DFT results

4H-SiC, As–B defect pair (As_Si–B_C), on the quasi-cubic site of C and the quasi-cubic site of Si, net spin 1 μB at charge +1 and 0 μB at charge 0
functional: HISS
remark: such barriers missed their lab check, and real ones can be far lower
classical hole capture barrier at charge 0 from the configuration coordinate diagram: 0.01 eV
non-radiative hole-capture barrier by Marcus theory, starting from charge state 0: 0.02 eV

wurtzite AlN [P6₃mc], As substituting for N (As_N), total spin moment of 1 μB in the +1 charge state and 0 μB in the 0 charge state
functional: r2SCAN
remark: from an extrapolated curve; such barriers missed their lab check, and real ones can be far lower
classical hole capture barrier at charge 0 from the configuration coordinate diagram: 0.01 eV